Computed values

According to GGA-PBEsol, ordered Zr<sub>2</sub>Ni<sub>2</sub>Al<sub>0.5</sub>Ga<sub>0.5</sub>Sb (I-4) has a bulk modulus K of 137 GPa.

According to r²SCAN+D3(BJ), 1T-tantalum diselenide (P-3m1) (-1% [1-100] uniaxial strain) has a D(E) averaged from about 0.2 eV below to about 0.2 eV above E<sub>F</sub> of 0.499 states/eV per atom, an average v<sub>F</sub> of 5.396 10⁵ m/s, a total energy per atom referenced to zero strain of 0.933 meV/atom and a uniaxial stress (tension positive) of -1.418 GPa.

According to r²SCAN, Co3Si (P63/mmc) (+2.4% uniaxial strain along [0001]) has an average transverse strain of -0.511 %.

Measurements on ZnGa2O4 (spinel, Fd-3m) at ambient pressure find a refractive index of 1.948 (single crystal, at 600 nm, ellipsometry). According to HSE06+BSE, spinel zinc gallate (Fd-3m) (pressure: 6 GPa) has a BSE refractive index at 589 nm of 1.945.

At the G0W0+BSE level, I4 Li2 Mg1 (C2/m) shows a BSE refractive index at 589 nm of 1.993.

According to r²SCAN, CaTaNO2 (P4mm) (remark: doubtful) has a harmonic mean of the directional hole effective masses of 0.721 m_e.

According to HSE06, Al5 Ti3 (Pmm2) has a calculated E<sub>gap</sub> of 0.00 eV.

At the PBEsol+D3(BJ) level, Cs3 F1 H2 (Immm) (+1.5% (001) biaxial strain) shows a calculated E<sub>gap</sub> of 2.63 eV.

According to r²SCAN, Hf1 N1 Nb2 (P4/nmm) (remark: without LO-TO splitting) has a top zone-centre optical mode of 539 cm⁻¹.

According to PET-OMat-S (machine-learned potential), ordered HgS<sub>0.25</sub>Se<sub>0.5</sub>Te<sub>0.25</sub> (R3m) has a G<sub>VRH</sub> of 13.68 GPa, a Hill-averaged Young's modulus of 36.81 GPa, an elastic modulus C<sub>11</sub> of 61.68 GPa, an elastic modulus C<sub>12</sub> of 28.83 GPa, an elastic modulus C<sub>13</sub> of 26.56 GPa and an elastic modulus C<sub>33</sub> of 70.05 GPa.

At the MACE-MPA-0 (machine-learned potential) level, Bi2 Ca1 O6 Zr1 (R3) (pressure: 1.5 GPa) shows a volume per atom of 15.4 Å^3/atom.

According to HSE06, Zr6CuSn (Pm-3) has a calculated E<sub>gap</sub> of 0.00 eV.

According to LDA, CdMnTe2 (Pmm2) (remark: not the ground state) has a magnetic moment of 1.25 μB per atom.

According to PET-OMAD-S (machine-learned potential), ordered W<sub>0.2</sub>Mo<sub>0.8</sub> (C2/m) has a lowest optical phonon frequency at Γ (imaginary shown as negative) of 137.1 cm⁻¹.

According to r²SCAN+D3(BJ)-ATM, Au5 Ta1 (P2/m) has a volume per atom of 17.4 Å^3/atom.

At the r²SCAN level, ordered Mg<sub>0.75</sub>Zn<sub>0.25</sub>Se (R-3m) (pressure: 5 GPa) shows a volume per atom of 18.8 Å^3/atom.

At the AM05 level, Ag1 Au2 Ga2 (P-3m1) shows a formation enthalpy of -0.12 eV/atom.

According to LDA, Mo1 Re2 S4 Se2 (P-6m2) (remark: doubtful: it includes the strain energy of another functional's geometry) has a formation enthalpy of -0.53 eV/atom.

According to r²SCAN+D3(BJ)-ATM, ordered Cd<sub>0.2</sub>Hg<sub>0.4</sub>Zn<sub>0.4</sub>Te (R3m) has a calculated E<sub>gap</sub> of 0.46 eV.

At the HSE06 level, Ba6 S2 Se3 Te1 (C2/m) (-1% (001) biaxial strain) shows a calculated minimum direct energy gap of 2.650 eV.

According to r²SCAN, TiVGe (P4/nmm) has a D(E) averaged from about 0.4 eV below to about 0.4 eV above E<sub>F</sub> of 0.553 states/eV per atom.

At the HSE06 level, TaNbWRu3 (Pm) shows a D(E) averaged from about 0.2 eV below to about 0.2 eV above E<sub>F</sub> of 0.213 states/eV per atom.

According to HSE06, ordered In<sub>0.5</sub>Al<sub>0.5</sub>BP<sub>2</sub> (Pmm2) has a calculated E<sub>gap</sub> of 1.16 eV.

At the mTASK level, Bi1 K1 O2 (C2/c) (+1% (010) biaxial strain) shows a calculated E<sub>gap</sub> of 3.09 eV.

At the PET-OMAD-S (machine-learned potential) level, Ag1 Sb1 Sn2 (R3m) shows a formation enthalpy of 0.08 eV/atom.

At the r²SCAN level, Hf4PtPd (P4/mmm) shows a unit-cell parameter a of 3.289 Å, a lattice parameter c of 10.69 Å, a mass per unit volume of 14.59 g/cc, a mean nearest-neighbour (NN) spacing of 2.871 Å, a d<sub>min</sub>(Pd–first shell) of 2.880 Å and a longest Pd–neighbour distance in the first coordination sphere of 2.880 Å.

At the r²SCAN level, V4W (I4/m) shows a lowest optical phonon frequency at Γ (imaginary shown as negative) of 172.6 cm⁻¹.

According to MACE-MPA-0 (machine-learned potential), LaY2LuO6 (P3m1) (-0.5% biaxial strain in the (0001) plane) has a volume per atom of 14.2 Å^3/atom.

According to HSE06, Ti3Nb3Ir2 (Pmm2) has a calculated E<sub>gap</sub> of 0.00 eV.

According to evGW0@r²SCAN, Sr2Ca2Bi2S (I4/mmm) (-1.5% uniaxial strain along [001]) has a calculated E<sub>gap</sub> of 1.40 eV.

According to GLLB-SC, tetragonal PbTiO3 (P4mm) has a calculated minimum direct energy gap of 3.977 eV.

According to r²SCAN, Ag1 Zn2 Zr1 (P4/mmm) has a basal-plane ρλ of 9.096 10⁻¹⁶ Ω m² and a c-axis resistivity scaling figure of merit (ρ<sub>0λ</sub>) of 10.79 10⁻¹⁶ Ω m².